thermal ALD of TaSi2 on Si-terminated TaSi2(10-12) from TaH3Cp2, then SiCl4, then H2, doses: 10 Pa for 2 s then 100 Pa for 10 s then 100 Pa for 10 s, with 5 s purges / a mean-field microkinetic model on rev-vdW-DF2 (worse than guessing on published processes) (remark: this model missed its lab check; the model has no sink for the precursor's carbon, so any that stays limits growth; saturation is unsure, as dense layers rebuild the surface; no growth of TaSi2, with solid C favoured; that may be false, as this functional puts deposition too far uphill) / net areal density of Si atoms added per cycle at 100 °C: 0.00 atoms/nm² / net areal density of Ta atoms added per cycle at 100 °C: 0.00 atoms/nm² / net areal density of Si atoms added per cycle at 200 °C: 0.00 atoms/nm² / net areal density of Ta atoms added per cycle at 200 °C: 0.00 atoms/nm² / net areal density of Si atoms added per cycle at 300 °C: 0.00 atoms/nm² / net areal density of Ta atoms added per cycle at 300 °C: 0.00 atoms/nm²
gaseous BCl3(OMe2), name: trichloro(dimethyl ether)boron / ωB97M-V//ωB97X-D3(BJ) / Cl 3p character of the excess-electron orbital in the fragmented anion: 62 % / C 2p character of the excess-electron orbital in the fragmented anion: 23 % / O 2p character of the excess-electron orbital in the fragmented anion: 12 % / √⟨r²⟩ for the orbital holding the added electron in the fragmented anion: 2.6 Å
bare Pt(111), O atom (bonded to H, and to 2 Pt of the surface) of intact adsorbed OH, coverage 0.94 per nm² / r²SCAN+rVV10 / interatomic distance between bonded O and H atoms: 0.97 Å / adsorbate–substrate bond distance d(O–Pt): 2.13 Å / perpendicular height above the outermost heavy atom of the adsorbate-free substrate: 1.6 Å
zinc-blende InSb [F-43m], interstitial Ni / DFT-HSE06 (remark: a lower state may be missing; a further charge may be stable; this method missed its lab check) / maximum stable charge state: 1 e / lowest charge state that is stable: 0.00 e
MgO [Fm-3m], As on Mg's site, neutral, 1 unpaired electron / DFT-r2SCAN / minimum principal value of the onsite force-constant tensor Φ<sub>ii</sub> of the arsenic atom: 7.6 eV/Å² / middle eigenvalue of the on-site force-constant matrix of As: 7.6 eV/Å² / on-site spring constant k<sub>max</sub> of arsenic in the direction of greatest stiffness: 18.1 eV/Å²
BePd<sub>3</sub> [Cmcm, #63] / DFT-r2SCAN (remark: not checked against measurements) / Sharvin conductance per unit area through the (111) plane: 0.686 ×10¹⁵ S/m² / average Sharvin conductance per unit area over all plane orientations: 0.628 ×10¹⁵ S/m²
reaction Ni(iPr-dad)2* → Ni(CH3CH(CH3)NCHCHNC(CH3)CH3)(iPr-dad)* + H* on Al/Ni-terminated NiAl(110) precovered with 8.5 H per nm², 1.64 nm² cell, iPr-dad: 1,4-diisopropyl-1,4-diazabutadiene / harmonic transition-state theory on RPBE//rev-vdW-DF2 (remark: may be too fast, as any rise to the separated fragments isn't counted; the reactant is unbound in this method, so this means little) / log10 of the rate constant of the forward reaction in s⁻¹ at 200 °C: -3.4 / log10 of the rate constant of the forward reaction in s⁻¹ at 300 °C: -0.7 / log10 of the rate constant of the forward reaction in s⁻¹ at 400 °C: 1.2
Ta(110) with one Ta atom 4.6 Å below the surface replaced by Rh / BEEF-vdW on rescaled rev-vdW-DF2 geometries (remark: the same calculation in rev-vdW-DF2 missed its lab check on pure metals) / energy to replace one tantalum atom with rhodium using the elemental solids as reservoirs: -1.30 eV
amorphous SiO<sub>2</sub> with 4.1 OH/nm², band of the rock of CH3 bonded to Si (the highest in wavenumber of 3 such; 2 modes per cell) at the reacting site after the step O-H* + SiMe3(NEt2) → O-SiMe2(NEt2)* + CH4, 1.5 nm² cell / rev-vdW-DF2 (remark: such values missed their lab check in r2SCAN+rVV10; one small patch, and a learned potential made the glass; the product may have lower forms) / mean harmonic wavenumber weighted by IR intensity: 818 1/cm
the reaction Al(CH3)* → Al* + CH3* on Al-terminated Al3Ti(110) precovered with 10.7 C per nm², 1.4 nm² cell / rev-vdW-DF2 (remark: this method missed its lab check on clean surfaces' barriers; the layer has a lower arrangement that the search missed; the saddle has no imaginary mode on a rigid slab; the surface itself rearranges; may include a further rebuilding of the surface) / ΔΔE_TS (covered − clean, each vs. gas phase): -1.45 eV
reaction Ru(C2H5)Cp(CO)2* → Ru(C2H5)Cp(CO)* + CO* on Ru(10-15) precovered with 8.9 NH per nm², 1.69 nm² cell / r²SCAN+rVV10//rev-vdW-DF2 (remark: the same calculation in rev-vdW-DF2 missed its lab check on clean surfaces' barriers) / activation energy (E<sub>a</sub>) relative to the adsorbed reactant state: 0.56 eV / transition-state energy relative to the gas-phase reactant: -1.49 eV
reaction Mo(PhEt)2* → Mo(PhEt)* + PhEt* on Mo(110) precovered with 9.1 NH per nm², 1.75 nm² cell, PhEt: ethylbenzene / harmonic transition-state theory on optB88-vdW//rev-vdW-DF2 (remark: the same calculation in rev-vdW-DF2 missed its lab check on clean surfaces' barriers; the layer has a lower arrangement that the search missed; the path may rise further; only an estimate, as no saddle converged; may be too fast, as any rise to the separated fragments isn't counted) / decadic logarithm of the reactive sticking coefficient at 300 °C in the absence of blocking by the layer: -10.3